HZO (HfZrO<sub>4</sub>) (Pc), Y substitutional on Hf paired with a W substitutional on Hf (Y<sub>Hf</sub>–W<sub>Hf</sub>), polar orthorhombic phase, Hf and Zr in alternate (001) planes, charge 0, spin 1/2, about C1 symmetry, nucleus: O with 1 W at 2.07 Å, 2 Zr at 2.17 to 2.33 Å and 1 Hf at 2.29 Å, 2.07 Å from the atom with the most spin
functional: r2SCAN on HSE06 geometries
remark: in a test radical the isotropic part was over 25% off the all-electron value
isotropic ¹⁷O HFCC: -3.41 MHz
anisotropic ¹⁷O hyperfine coupling constant b (A∥ = a + 2b): -4.76 MHz

HfO<sub>2</sub>(-111) (monoclinic, hydroxylated, terminal OH 2.3/nm², bridging OH 2.3/nm²), band of the Ta-Cl stretch of Cl bonded to Hf and Ta (mixed with the Ta-Cl stretch of Cl bonded to Ta; one mode per cell) at the reacting site after the step O-H* + TaCl5 → O-TaCl4* + HCl, 1.3 nm² cell
functional: r2SCAN+rVV10
remark: such values missed their lab check in r2SCAN+rVV10; the product may have lower forms; less sure, as it couples to atoms that were held
harmonic frequency: 317 1/cm
harmonic wavenumber ν̃ of the deuterated analogue (D instead of H): 316 1/cm

substitutional Mg on Ru sites at the RuAl(110)/O-terminated α-quartz SiO<sub>2</sub>(0001) coincidence interface, substituting on the most compressed Ru site, one solute atom per 1.26 nm², matched at 10:6 surface cells, rotated by 0°, SiO2 strained by 1.1% and -1%
functional: r2SCAN
remark: not checked against measurements; an idealized interface, with no sites tried inside the SiO2; the partner has distorted; may not be fully relaxed; the host has moments that may be an artifact; the interface was relaxed in a higher electronic state
E<sub>seg</sub> relative to a substitutional site in bulk RuAl (negative if bound): -0.05 eV

O diffusion along the coincidence interface of Mo(110) with two sheets of graphene, matched at 16:22 surface cells, rotated by 6.2°, graphene strained by -0.1% and -2.6%
functional: r2SCAN+rVV10
remark: the same calculation in r2SCAN missed its lab check; an idealized interface
Arrhenius activation energy for diffusion along [-111], including any point-defect formation term: 1.79 eV
Arrhenius activation energy for diffusion along [1-12], including any point-defect formation term: 1.79 eV

atomic H on Mo<sub>3</sub>Si(110), Si termination, precovered by 8.9 Si per nm², 1.35 nm² cell
functional: RPBE//rev-vdW-DF2
remark: the same calculation in rev-vdW-DF2 missed its lab check on clean surfaces
H<sub>2</sub>(g)-referenced formation energy: -0.34 eV
adsorption energy penalty vs. the clean surface (positive = weaker binding): -0.40 eV

Zn_i point defect near the interface of a-Al<sub>2</sub>O<sub>3</sub> on a-InGa<sub>3</sub>Zn<sub>2</sub>O<sub>8</sub>, 1.6 Å into the amorphous Al2O3 from interface 2, bonded to 4 O at charge +2
functional: TASK
remark: one site in one model; shallow levels aren't counted
Fermi-level-independent charge state in the band gap of amorphous InGa<sub>3</sub>Zn<sub>2</sub>O<sub>8</sub>: 2 e

W_4 adsorbed on pristine β-Si<sub>3</sub>N<sub>4</sub>(0001), lowest form found, unreacted with the surface
functional: HSE06+D3(BJ)//r2SCAN+rVV10
remark: the same calculation in r2SCAN+rVV10 missed its lab check; the intact adatom is only metastable; the surface is metastable, as it has a lower form
binding energy per atom relative to isolated adatoms (positive = bound): -0.26 eV

hydroxylated rutile SnO<sub>2</sub>(110) with 4.7 terminal and 4.7 bridging OH per nm², surface O atom (bonded to Sn, and to W of the adsorbate; 0.1 Å above the adsorbate-free surface's top heavy atom) beside the adsorbed product of the step O-H* + WF6 → O-WF5* + HF, coverage 0.78 per nm²
functional: HSE06 ΔSCF on r2SCAN+rVV10 geometries
remark: its lab check passed, but had no case like this; the product may have lower forms
O 1s core-level binding energy (CLBE, from the surface's pre-adsorption vacuum level, aligned to one measured peak): 537.01 eV
XPS chemical shift of O 1s from the substrate component: 0.98 eV

wurtzite beryllium oxide, H interstitial paired with an O vacancy defect (H<sub>i</sub>–Vac<sub>O</sub>), charge +1, C3v symmetry, local vibrational mode: the 2nd highest of 2
functional: r2SCAN
remark: the H fills the vacancy; may lie within the host's longitudinal optical band
harmonic vibrational frequency: 1121 1/cm

titanium carbide (TiC) (Fm-3m), Bi substitutional on C (Bi<sub>C</sub>)
functional: r2SCAN
net Bader charge of bismuth: -0.35 e
Bi magnetic moment: 0 μ_B
relaxation volume ΔV<sub>rel</sub>: 22.5 Å^3
shortest bismuth-titanium distance: 2.47 angstrom
shortest bismuth-carbon distance: 3.09 angstrom

reaction Ir(C2H4)2(Cp)* → Ir(C2H4)2* + (Cp)* on Ir(111) precovered with 7.4 O per nm², 1.61 nm² cell
functional: harmonic transition-state theory on optB88-vdW//rev-vdW-DF2
remark: the same calculation in rev-vdW-DF2 missed its lab check on clean surfaces' barriers; the barrier may be far too high, as the path may not begin at the reactant's lowest pose; any barrier to entering the layer is left out; DFT didn't follow the whole path; may be too fast, as any rise to the separated fragments isn't counted
log₁₀ of the reaction probability per gas-surface collision at 300 °C, without blocking by the layer: -5.7

substitutional Sn on an Ga site near the amorphous HfO<sub>2</sub>/amorphous InGaZnO<sub>4</sub> interface, 6.2 Å into the amorphous InGaZnO4 from interface 1, at a site bonded to 4 O, Fermi level at the VBM of amorphous InGaZnO4, against grey Sn and α-Ga
functional: HISS
remark: one site in one model; a hybrid's energy for a metal is a doubtful reference; not checked against measurements
formation energy for a defect charge of +1: -1.50 eV

gas-phase protolysis MnCp2 + CH3OH → Mn(CH3O)Cp + CpH
functional: transition-state theory with Eckart tunneling on PBE0-D3(BJ)//ωB97X-D3(BJ)
remark: the same calculation in ωB97M-V missed its lab check on rates; a ground state's spin is unsure
log10 k at 100 °C (high-pressure limit, k in cm³ molecule⁻¹ s⁻¹): -16.8
log10 k at 200 °C (high-pressure limit, k in cm³ molecule⁻¹ s⁻¹): -16.1
log10 k at 300 °C (high-pressure limit, k in cm³ molecule⁻¹ s⁻¹): -15.7
log10 k at 400 °C (high-pressure limit, k in cm³ molecule⁻¹ s⁻¹): -15.3

amorphous Ga<sub>2</sub>O<sub>3</sub>, Ga atom (bonded to 5 O; to 4 O without the defect; 3.51 Å from the defect) at an O vacancy (charge +2; the missing O was bonded to 3 Ga; nearest metals Ga at 1.9 Å, Ga at 2.4 Å, Ga at 2.7 Å, Ga at 3.0 Å and Ga at 3.2 Å)
functional: LAK on r2SCAN geometries
remark: such values missed their lab check; a learned potential made the glass
⁷¹Ga QCC (C_Q): -19.4 MHz

antipolar Hf<sub>0.5</sub>Zr<sub>0.5</sub>O<sub>2</sub> (orthorhombic, Pbca, No. 61) with site occupancies of 6.25% Al (cation) and 3.12% F (anion), stress-free, one quasi-random Hf15Zr15Al2O62F2 cell
functional: r2SCAN+rVV10
remark: not checked against measurements
pseudocubic lattice parameter, shortest axis: 5.001 angstrom
intermediate edge length of the pseudocubic cell: 5.058 angstrom
longest pseudocubic lattice constant: 5.205 angstrom

a-InGaZnO (In:Ga:Zn = 1:4:1), Zn atom (bonded to 4 O at 1.88 to 2.09 Å), defect-free, quenched sample 4
functional: HSE06 on r2SCAN geometries
remark: such values missed their lab check; a learned potential made the glass
⁶⁷Zn quadrupole coupling constant (C_Q): -25.8 MHz

gas-phase oxidative addition Rh(acac)(cod) + N2H4 → Rh(acac)(NH2)2(cod), acac: acetylacetonate, cod: 1,5-cyclooctadiene
functional: PW6B95-D3(BJ)//ωB97X-D3(BJ)
remark: the same calculation in ωB97M-V missed its lab check on activation energies; spin-contaminated
enthalpy of activation at 298 K (singlet pathway, from separated reactants): 198.2 kJ mol⁻¹

Ru(10-11) substrate under thermal ALD of Ru (Ru(chd)(CO)<sub>3</sub> dose, then O<sub>2</sub>, then H<sub>2</sub>), doses: 10 Pa for 2 s then 100 Pa for 10 s then 100 Pa for 10 s, with 5 s purges, chd: 1,3-cyclohexadiene
functional: a mean-field microkinetic model on RPBE//rev-vdW-DF2 (worse than guessing on published processes)
remark: this model missed its lab check; the precursor already loosens a ligand as it lands; the model has no sink for the precursor's carbon, so any that stays limits growth; saturation is unsure, as dense layers rebuild the surface; unlimited, CVD-like growth from an endless supply of gas, with solid C favoured
net growth per cycle (GPC) of Ru at 300 °C: 31000 atoms/nm²
net growth per cycle (GPC) of Ru at 400 °C: 690 atoms/nm²

pentatitanium trisilicide (Ti<sub>5</sub>Si<sub>3</sub>) (P6<sub>3</sub>/mcm), Cr hopping between interstitial positions
functional: r2SCAN
magnetic moment of the chromium atom in the minimum-energy configuration: 2.37 μ_B
defect-induced volume change upon relaxation, lowest-energy state: 12.6 Å^3
shortest Cr-Ti distance in the lowest-energy state: 2.19 angstrom

m-zirconia, Ca substitutional on Zr paired with a C substitutional on O (Ca<sub>Zr</sub>–C<sub>O</sub>), charge -1, spin 1/2, on the O site with 3 Zr at a mean 2.09 Å, about C1 symmetry, nucleus: Zr with 6 O at 2.05 to 2.31 Å and 1 C at 2.25 Å, 2.25 Å from the atom with the most spin
functional: PBEsol on HSE06 geometries
remark: the sign means little, as η is near 1
C<sub>Q</sub>(⁹¹Zr): -27.1 MHz

silver (Ag) (Fm-3m), Bi diffusing by the vacancy mechanism, on Ag's site, paired with a vacancy of Ag
functional: RPBE on r2SCAN geometries
remark: not checked against measurements
barrier to long-range 3D migration: 0.54 eV
energy of the highest solute–vacancy exchange transition state above the lowest-energy solute–vacancy pair: 0.40 eV
binding energy of the solute–vacancy pair (positive values mean binding): 0.19 eV

overall reaction TiBr<sub>4</sub>(g) + 3 SiH<sub>3</sub>CH<sub>3</sub>(g) = TiSi(s) + 2 SiBr<sub>2</sub>(g) + 3 H<sub>2</sub>(g) + 3 CH<sub>4</sub>(g)
functional: ωB97M-V with measured sublimation enthalpies and rev-vdW-DF2's formation energy of the solid
remark: this method missed its lab check
heat of reaction at 298 K (ΔH): 1.19 eV

Si(001)(2×1)-H, those unreacted Si-H bonds that were held in place (14 per cell) around the step BH3(g) + H* → BH2* + H2(g) (at a surface Ge atom next to Ge), 2.4 nm² cell
functional: finite-field PBEsol
remark: not checked against measurements; each bond is taken as a local mode
total integrated IR intensity of their stretching bands before the step (out-of-plane polarization): 185 km/mol

gaseous SnH, name: tin monohydride
functional: binary-encounter-Bethe (BEB) theory on G0W0 levels//ωB97X-D3(BJ)
remark: not checked against measurements
E(σ<sub>max</sub>) for electron-impact ionization: 42 eV

the reaction SiI2CH3* → CH3* + SiI2* on Mo/Si-terminated tetragonal MoSi2(110)
functional: r2SCAN+rVV10//rev-vdW-DF2
remark: not checked against measurements
energy change of the surface reaction, each species adsorbed on its own: 0.90 eV

CHC* → CH* + C* on Al/Co-terminated CoAl(110)
functional: r2SCAN+rVV10//rev-vdW-DF2
remark: not checked against measurements; the slab's lower magnetic state isn't used
energy change of the surface reaction, each species adsorbed on its own: -0.19 eV

O vacancy near the interface of amorphous Al<sub>2</sub>O<sub>3</sub> on the (001) surface of bixbyite In<sub>2</sub>O<sub>3</sub>, 4.1 Å into the amorphous Al2O3 from interface 2, at a site bonded to 3 Al, Fermi level at the VBM of bixbyite In2O3, against O2 molecules
functional: r2SCAN
remark: one site in one model; not checked against measurements
formation energy for a defect charge of 0: 6.78 eV

single Ag adatom supported on a WS<sub>2</sub> monolayer sheet
functional: transition-state theory on rev-vdW-DF2 with r2SCAN+rVV10's prefactor
remark: the same calculation in r2SCAN+rVV10 missed its lab check on barriers; only a scale, as the barrier is under 3 kT
k<sub>hop</sub> per path along the easiest direction (T = 25 °C): 1.1e+11 s⁻¹
k<sub>hop</sub> per path along the easiest direction (T = 100 °C): 1.6e+11 s⁻¹
k<sub>hop</sub> per path along the easiest direction (T = 250 °C): 2.6e+11 s⁻¹
k<sub>hop</sub> per path along the easiest direction (T = 400 °C): 3.3e+11 s⁻¹

amorphous In-Zn-O with In:Zn = 1:2, Zn atom (neighbours O at 1.90, 1.91 and 1.96 Å; H at 1.71 Å; nearest metal Zn at 2.88 Å; 1.71 Å from the defect) at an O vacancy holding one H (charge -1; as H on metal; the missing O was bonded to 3 In and 2 Zn; nearest metals In at 1.8 Å, Zn at 2.1 Å, In at 2.3 Å, In at 2.8 Å and Zn at 2.9 Å)
functional: r2SCAN
remark: such values missed their lab check; a learned potential made the glass; it may ionize in a larger cell; metals trap two of the electrons, and in HSE06 such forms are almost never as stable as charge +1
⁶⁷Zn quadrupole coupling constant (C_Q): 14.3 MHz
EFG tensor asymmetry: 0.55

S-Ga-Ga-Se-Se-Ga-Ga-S (bottom to top) Ga<sub>2</sub>SSe bilayer of GaSe-type layers in AbbA BaaB stacking, sites lettered from the bottom, anions in capitals
functional: r2SCAN+rVV10
remark: not checked against measurements
vdW gap d<sub>vdW</sub> (atomic plane to atomic plane): 3.348 angstrom
rigid-layer shear (C) mode frequency: 13.5 1/cm
layer-breathing phonon frequency with the layers treated as rigid: 27.0 1/cm

Er dopant on the Al sublattice at the (11-20)-plane 180° domain wall in wurtzite AlN, the armchair inversion boundary, charge 0, one defect per 107 Å² of wall, wall moving held flat
functional: r2SCAN on r2SCAN+rVV10 geometries
remark: not checked against measurements
activation energy for the domain wall to step through the defect (easier direction): 1.865 eV
domain-wall step barrier through the defect, harder direction: 1.865 eV
overall migration barrier of the domain wall past the defect in the easier direction: 2.169 eV
highest overall energy barrier for domain-wall motion past the defect in the harder direction: 2.169 eV
clean-wall barrier for an equal wall area: 2.048 eV

amorphous Ga-Zn-O with Ga:Zn = 1:1, O atom (bonded to 2 Ga and 1 Zn at 1.83 to 2.00 Å), defect-free, quenched sample 5
functional: HSE06 on r2SCAN geometries
remark: such values missed their lab check; a learned potential made the glass
nuclear quadrupole coupling constant C_Q of ¹⁷O: 5.61 MHz